DFT results

compound & symmetry & system & method & remark & result \\
\hline
second TS for breaking the Ge-O bond of Ge(OGeH$_{3}$)$_{2}$(OH)-OGeH$_{3}$ (model cluster for GeO$_{2}$) by H$_{2}$O$_{2}$ in water without O-O scission & - & 3 further explicit waters, etchant at 1 mol/L, associative path; at this point: H transfer & B3LYP-D4/C-PCM & - & Ge-O distance (bond to the leaving group) 1.853 Å; magnitude of the imaginary frequency 540 cm-1 \\
amorphous In-Ga-Zn-O (In:Ga:Zn = 3:2:1) & - & O atom (bonded to 1 In and 2 Ga; 2.65 Å from the defect) at interstitial H (charge +1; as a hydroxyl; nearest metals Ga at 2.2 Å, Ga at 2.4 Å, Zn at 2.5 Å, In at 3.0 Å and In at 3.0 Å) & DFT (r2SCAN) & not checked against measurements; a learned potential made the glass; without the cell's charged background, about 0.2 eV higher per unit of positive charge; with the core hole its sign may differ & initial-state O 1s binding-energy shift (relative to its element's mean in the defect-free film) 0.42 eV; initial-state O 1s binding-energy shift (relative to the same atom without the defect) 0.33 eV \\
cleavage of Si$_{2}$Cl$_{6}$* to 2 SiCl$_{3}$* on Si-terminated C54-TiSi$_{2}$(111) at 3.7 CH$_{3}$CH(CH$_{3}$)O nm⁻² precoverage & - & 1.36 nm² of surface per periodic cell & optB88-vdW//rev-vdW-DF2 & the same calculation in rev-vdW-DF2 missed its lab check on clean surfaces' barriers; the barrier may be too high, as the path starts above the reactants' lowest state; the surface itself rearranges; the layer rearranges into a higher form than its reference, and a lower one may exist; only an estimate, as no saddle converged & energy of the transition state relative to the gas-phase reactant 1.00 eV \\
an extra Zn atom in amorphous WSi2 & - & relaxed from the largest voids, mean over sites & DFT (r2SCAN) & this method missed its lab check; a learned potential made the glass; some hops end in hardly any well; the glass settled further at some sites; other atoms move most in some hops; single hops understate the barrier to diffusion & barrier of the easiest single hop 0.99 eV; solution energy at the easiest hop's saddle (against bulk Zn) 1.22 eV \\
N atom adsorbed on bare TaC(100) & - & adsorbate surface density 0.78 × 10¹⁸ m⁻² & RPBE & the same calculation in r2SCAN+rVV10 missed its lab check & adsorption energy (negative if bound) -5.06 eV; adsorption energy (against half a free N2 molecule) 0.00 eV \\
low-density amorphous InGaZnO$_{4}$ (5.53 g/cm³) & - & O atom (of those within 4 Å) whose 1s level changes most at an O vacancy holding one H (charge -1; with two electrons trapped on metals) & HSE06 on r2SCAN geometries & such values missed their lab check; a learned potential made the glass; some sites may ionize in a larger cell; some sites aren't minima in HSE06; some sites include a lasting rearrangement of the glass; most sites are probably less stable than at charge +1 & size of the quadrupole coupling C_Q of ¹⁷O (mean over 29 sites) 4.19 MHz; size of the quadrupole coupling C_Q of ¹⁷O (lowest of 29 sites) 1.80 MHz; size of the quadrupole coupling C_Q of ¹⁷O (highest of 29 sites) 6.22 MHz; scatter (1σ) of the size of the quadrupole coupling C_Q of ¹⁷O (over 29 sites) 1.46 MHz; size of the quadrupole coupling C_Q of ¹⁷O (mean over the 3 sites where it's bonded to 2 In and 2 Zn) 2.76 MHz \\
layered hexagonal (held flat) AlN with Ga on 8.33% of the cation sites and Y on 8.33% of the cation sites & - & stress-free, one quasi-random Al40Ga4Y4N48 cell & r2SCAN+rVV10 & - & mean Bader charge of Al 2.52 e; mean Bader charge of Ga 1.71 e; mean Bader charge of Y 1.95 e; mean Bader charge of N -2.40 e \\
reaction Al(CH3)2Cl* → Al(CH3)Cl* + CH3* on Al-terminated γ-TiAl(110) precovered with 6.6 I per nm² & - & 1.37 nm² of surface per periodic cell & rev-vdW-DF2 & the saddle has no imaginary mode on a rigid slab; the surface itself rearranges; the layer rearranges into a higher form than its reference, and a lower one may exist; may include a further rebuilding of the surface & Al-C distance in the transition state (breaking bond) 2.43 Å; net Bader charge on the adsorbate in the transition state -1.04 e; zero-point correction to the forward barrier 0.02 eV \\
W & Im-3m & ordered alloy with Os on 1 of 16 W sites, neutral W15Os cell of symmetry Pm-3m, in tension along [100], other stresses relaxed & DFT (r2SCAN) & - & transverse strain (perpendicular to the load and to [010], at 15% tensile strain) -4.7 % \\
baddeleyite-type HfO$_{2}$ & - & niobium incorporated on the hafnium sublattice neighboring a fluorine interstitial defect, charge -2, spin 1, about C1 symmetry, nucleus: O with 2 Hf at 2.00 to 2.01 Å and 1 Nb at 2.09 Å, 2.09 Å from the atom with the most spin & hybrid DFT (HSE06) & the sign means little, as η is near 1 & quadrupole coupling eQVzz/h of ¹⁷O 1.79 MHz; field-gradient asymmetry η 0.94 \\
cubic SrTiO3 (Pm-3m) with Mo on 3.7% of the Ti sites (6.2×10²⁰ cm⁻³) & - & periodic array of neutral dopants, at the undoped r2SCAN lattice, site symmetry 4/mmm & DFT (r2SCAN) & not checked against measurements; another form is close in energy, and other methods may prefer it & mean linear lattice strain if the cell were freed 0.084 %; linear lattice strain per dopant density 1.35 Å³; computed change in the band gap from the dopants' lattice strain alone -0.006 eV \\
the gas-phase reaction [Mg(OMe)2]2 → 2 Mg(OMe)2 & - & - & PBE0-D3(BJ) & not checked against measurements & reaction entropy at 298 K and 1 bar 146 J/(mol K) \\
rutile SnO$_{2}$(110), hydroxylated with 4.7 terminal OH/nm² and 4.7 bridging OH/nm² & - & reaction O-In(acac)2* + H2O → O-In(OH)(acac)* + Hacac (co-reactant's ligand exchange; following O-H* + In(acac)3 → O-In(acac)2* + Hacac; the grafted In is bonded to one O and one OH of the surface), cell cross-section 1.29 nm² parallel to the surface & rev-vdW-DF2//r2SCAN+rVV10 & not checked against measurements; sensitive to the slab's thickness & adsorption energy before reaction (negative if bound) -0.73 eV; reaction energy (from the separated reactants to the separated products, at the best site found) 0.35 eV \\
HfSiO$_{4}$ & #141 & lanthanum incorporated on the hafnium sublattice neighboring phosphorus incorporated on the silicon sublattice, charge -1, spin 1/2, about C1 symmetry, nucleus: O with 1 P at 1.61 Å and 2 Hf at 2.18 to 2.30 Å, 1.61 Å from the atom with the most spin & r2SCAN on HSE06 geometries & this charge is never the stable one; in a test radical the isotropic part was over 25% off the all-electron value & isotropic ¹⁷O hyperfine coupling a -38.7 MHz; axial ¹⁷O hyperfine coupling b (A∥ = a + 2b) -6.50 MHz \\
AuAl$_{2}$ & #225 & palladium diffusion by exchange with a vacancy, substitutional on the Al site, paired with V_Al & DFT (r2SCAN) & not checked against measurements & solute-vacancy binding energy (positive if they attract) 0.55 eV \\
reaction Al(CH$_{3}$)$_{3}$* → Al(CH$_{3}$)$_{2}$* + CH$_{3}$* on Al/Rh-terminated RhAl(110) precovered with 3.0 PF$_{3}$ per nm² & - & 1.01 nm² of surface per periodic cell & optB88-vdW//rev-vdW-DF2 & the same calculation in rev-vdW-DF2 missed its lab check on clean surfaces' barriers & reverse activation barrier from the separately adsorbed products 0.39 eV; energy of the transition state relative to the gas-phase reactant -1.19 eV \\
splitting of SiI$_{2}$OCH(CH$_{3}$)$_{2}$* into CH$_{3}$CH(CH$_{3}$)O* + SiI$_{2}$* on the mixed silicon/titanium-terminated Ti$_{5}$Si$_{3}$(0001) surface & - & - & harmonic transition-state theory on rev-vdW-DF2 & this method missed its lab check on barriers; the program warned about an electronic state; the saddle has no imaginary mode on a rigid slab & log10 of the forward rate constant in s⁻¹ (200 °C) 2.8; log10 of the forward rate constant in s⁻¹ (300 °C) 4.6; log10 of the forward rate constant in s⁻¹ (400 °C) 5.9; log10 of the backward rate constant in s⁻¹ (300 °C, per site at unit coverages) -6.1 \\
4H-SiC & - & carbon on the silicon site neighboring interstitial carbon, 4H polytype, charge -1, spin 1/2, on the quasi-cubic site of Si, about Cs symmetry, nucleus: Si with 4 C at 1.83 to 1.89 Å, 2.67 Å from the atom with the most spin, mean of 2 alike & hybrid DFT (HSE06) & the isotropic part lacks core polarization & principal ²⁹Si hyperfine value (smallest in size) -54.9 MHz; principal ²⁹Si hyperfine value (middle in size) -55.6 MHz; principal ²⁹Si hyperfine value (largest in size) -67.5 MHz \\
free-standing (100) slab of polar orthorhombic (Pca21) ZrO$_{2}$ with 6 cation layers & - & polar axis along c, 1×2 supercell, clean surfaces, 1 Zn substituting for Zr in the outermost cation layer, 1 O vacancy, both per 51 Å² supercell & LDA on r2SCAN+rVV10 geometries & the same calculation in r2SCAN+rVV10 missed its lab check; the doped film is only metastable with the dopants in the middle; includes a rearrangement of a face with the dopants in the middle & segregation energy from the film's middle (negative if favorable) -1.857 eV per Zn \\
HfO$_{2}$/SiO$_{2}$ on a (001)-oriented silicon substrate & - & O vacancy (charge 0; 2.1 Å into the amorphous SiO2 from the SiO2/HfO2 interface nearest the channel's upper face; nearest its centre are Si at 1.3 Å, Si at 1.3 Å and O at 2.2 Å) in a stack & PBEsol on HSE06 geometries & atoms' shifts narrowly missed their lab check; one small model of the interface & initial-state Si 2p binding-energy shift caused by the defect (mean over 2 atoms 1.3 Å from the defect's centre) -0.17 eV; initial-state O 1s binding-energy shift caused by the defect (one atom 2.2 Å from the defect's centre) 0.11 eV; initial-state O 1s binding-energy shift caused by the defect (one atom 2.3 Å from the defect's centre) 0.06 eV; initial-state O 1s binding-energy shift caused by the defect (one atom 2.4 Å from the defect's centre) 0.05 eV; initial-state O 1s binding-energy shift caused by the defect (one atom 2.5 Å from the defect's centre) -0.05 eV; initial-state O 1s binding-energy shift caused by the defect (one atom 2.6 Å from the defect's centre) 0.01 eV \\
F-covered Si$_{0.5}$Ge$_{0.5}$(100) surface (2×1, 1 F on each dimer atom) & - & etch step (*Ge)(*Si)(*SiF)GeF + HF(g) → (*Ge)(*SiF)GeF2 + *SiH (HF breaking the Ge-Si back bond), initial d(Ge–F) = 1.75 Å, d(Ge–Si) = 2.40 and 2.47 Å, d(Ge–Ge) = 2.44 Å at the reacting Ge, cleaved bond 2.40 Å, cell area 1.22 nm² & HSE06-D3(BJ)//r2SCAN+rVV10 with a ωB97M-V cluster correction & not checked against measurements; one random arrangement of the alloy & adsorption energy before reaction (negative if bound) -0.51 eV; reaction energy (from the separated reactants to the product) 0.06 eV \\
surface reaction H$_{2}$O$_{2}$(ads) → 2 OH(ads) on Mo(110) with CO preadsorbed at a coverage of 12.5 nm⁻² & - & 1.12 nm² of surface per periodic cell & rev-vdW-DF2 & this method missed its lab check on clean surfaces' barriers; no saddle was found on the path & energy of the proposed path's top above the adsorbed reactant 0.00 eV; energy of the proposed path's top above the separately adsorbed products 4.84 eV \\
adsorbate-free (111) surface of CoSi$_{2}$ with Si/Co/Si as its top three atomic layers & - & Zr atom (bonded to 3 N and C, and to 3 Co of the surface) of intact adsorbed ZrCp(NMe2)3, adsorbed at a surface density of 0.91 × 10¹⁴ per cm² & RPBE ΔSCF on r2SCAN+rVV10 geometries & not checked against measurements; partly dissociated, with a bond stretched by over 18%; less sure for a transition metal in a compound & core-level Zr 3d5/2 binding-energy shift (relative to Zr bonded to 3 N and 5 C in gaseous ZrCp(NMe2)3, after adding the adsorbate-free surface's work function) 0.21 eV \\
WO$_{3}$ with an amorphous structure & - & one Ar atom, at the transition state in the bottleneck of one simulation cell, centered 3.4 Å from the nearest atom of the unperturbed glass, shortest contact Ar···O 3.40 Å & r2SCAN+rVV10 & a learned potential made the glass; its cells are open ones, with large voids; one of the path's saddles is unconfirmed, so the barrier may be too low & Bader charge of Ar 0.00 e; largest displacement of an atom of the glass 0.07 Å; strain energy of the glass 0.00 eV \\
wurtzite AlN & #186 & hafnium incorporated on the aluminum sublattice neighboring scandium incorporated on the aluminum sublattice, charge 0, spin 1/2, about C1 symmetry, nucleus: N with 2 Al at 1.83 to 1.85 Å, 1 Hf at 2.02 Å and 1 Sc at 2.07 Å, 2.07 Å from the atom with the most spin & hybrid DFT (HSE06) & - & isotropic ¹⁴N hyperfine coupling a 0.15 MHz; axial ¹⁴N hyperfine coupling b (A∥ = a + 2b) 1.80 MHz; quadrupole coupling eQVzz/h of ¹⁴N 0.95 MHz; field-gradient asymmetry η 0.04; net spin on the atom (in its Voronoi cell) 0.049 electrons; net p spin on the atom (in its PAW sphere) 0.008 electrons \\
amorphous In-Ga-Zn-O (In:Ga:Zn = 2:3:1) & - & Ga atom (bonded to 4 O; 2.78 Å from the defect) at an O vacancy holding one H (charge -1; as H on metal; the missing O was bonded to 3 In and 1 Ga; nearest metals Ga at 2.0 Å, In at 2.3 Å, In at 2.3 Å, In at 2.4 Å and Ga at 2.8 Å) & HSE06 on r2SCAN geometries & such values missed their lab check; a learned potential made the glass; it may ionize in a larger cell; metals trap two of the electrons, and in HSE06 such forms are almost never as stable as charge +1; includes a lasting rearrangement of the glass & quadrupole coupling C_Q of ⁷¹Ga -12.4 MHz \\
β-ZrF4(100) & - & ligand transfer F* + Ga(NMe2)3 → NMe2* + GaF(NMe2)2, which hands NMe2 to a top Zr atom (originally bonded to 6 F), 1.54 nm² cell & r2SCAN+rVV10 & - & N-Zr distance at the transition state (a bond that the reaction forms) 2.08 Å; Ga-F distance at the transition state (a bond that the reaction forms) 1.92 Å; Ga-N distance at the transition state (a bond that the reaction breaks) 2.70 Å; F-Zr distance at the transition state (a bond that the reaction breaks) 2.12 Å; lower bound on the transition state's imaginary frequency 78 cm-1 \\
reaction Ni(CH2CHCH2)(Cp)* → Ni(CH2CCH2)(Cp)* + H* on Si-terminated NiSi2(111) precovered with 5.2 CH2CHCH2 per nm² & - & 1.15 nm² of surface per periodic cell & optB88-vdW//rev-vdW-DF2 & the same calculation in rev-vdW-DF2 missed its lab check on clean surfaces' barriers; the layer has a lower arrangement that the search missed; the surface itself rearranges; counts from the reactant's rearranged layer; the top may be too high, as its layer is in a higher form than the reactant's; the search may have missed a lower arrangement of the layer; it binds differently on the clean surface; the clean surface's value is doubtful & energy of the transition state less that on the clean surface, both relative to the gas 2.60 eV \\
the aqueous oxidation of the Si-Si bond of SiHF-Si on an edge of a ten-atom cage cut from silicon and capped with H, as on a (100) face (a cluster model of silicon) by H2SO5 & - & 3 further explicit waters, etchant at 1 mol/L, its parts already together, multistep oxidation & LC-ωPBE-D3(BJ)/SMD//B3LYP-D4 & this method missed its lab check & Gibbs energy of the reactant complex relative to the separated reactants (25 °C) 21.1 kJ/mol; Gibbs energy of the first transition state relative to the separated reactants (Si-O forms and H transfer, 25 °C) 82.8 kJ/mol; Gibbs energy of the intermediate relative to the separated reactants (adduct, 25 °C) 72.9 kJ/mol; Gibbs energy of the second transition state relative to the separated reactants (Si-O forms, Si-Si breaks, O-O breaks and H transfer, 25 °C) 105.6 kJ/mol; Gibbs energy of the product complex relative to the separated reactants (25 °C) -477.8 kJ/mol \\
HfN & Fm-3m & Ar trapped at a vacancy of N & PBEsol on rescaled r2SCAN geometries & not checked against measurements; the small cell strains the interstitial, raising its energy & log10 of the vacancies per host atom needed to trap half of the Ar (100 °C) -58.2; log10 of the vacancies per host atom needed to trap half of the Ar (400 °C) -32.2; log10 of the vacancies per host atom needed to trap half of the Ar (800 °C) -20.2 \\
monoclinic HfO2(010) between W(110) electrodes with 5.6 more O per nm² & - & Hf atom (bonded to 6 O at 2.03 to 2.17 Å; 2.0 Å from the defect's centre; 2.8 Å into the monoclinic HfO2(010) from the electrode's outer plane) at an O vacancy (1.8 Å into the monoclinic HfO2(010) from the electrode's outer plane) in a stack & r2SCAN ΔSCF & atoms' shifts narrowly missed their lab check; one small model of the interface; without the defect, a final state screened by an electron from the metal, up to 1 eV under the poorly screened one; a final state screened by an electron from the metal, up to 1 eV under the poorly screened one; the frozen core made Hf's shifts 21% too large in test molecules & core-level Hf 4f binding-energy shift (relative to the same atom without the defect) -0.79 eV \\
Er-doped m-HfO$_{2}$ (P21/c), 6.25 cat% Er, with 1.56% compensating O vacancies & - & on a (111) polar-phase template at 0% epitaxial strain, in its own energetically favored orientation, one Hf$_{30}$Er$_{2}$O$_{63}$ quasirandom configuration & HSE06 on r2SCAN+rVV10 geometries & not checked against measurements; the monoclinic phase is strongly distorted; 4f levels left out & highest filled level relative to the polar Pca21 film's (aligned at the anions) -0.07 eV; lowest empty level relative to the polar Pca21 film's (aligned at the anions) 0.51 eV \\